| Crystal | Symmetry | Case | Theory | Result |
|---|---|---|---|---|
| rhombohedral Ag8In3Sn | R3m | - | PET-MAD-S 1.6 (machine-learned potential) | lowest zone-center optical phonon frequency (negative if imaginary) -39.75 cm-1 |
| monoclinic Mo2PtS6 | C2/m | under 6 GPa | r²SCAN+rVV10 | density of states within about 0.2 eV of the Fermi energy 0.277 states/eV per atom |
| tetragonal TiNi2Zn | P4/mmm | - | PBEsol | compression modulus 170 GPa |
| tetragonal calcium indium oxide | I4/mmm | - | SevenNet-0 (machine-learned potential) | atomic volume 13.5 A^3/atom |